Computed values

* SrBePH in P3m1: r2SCAN conduction-band effective mass 0.59 m₀
* Be$_{3}$CdTe$_{4}$ in Cm: LDA conduction-band effective mass 0.42 m₀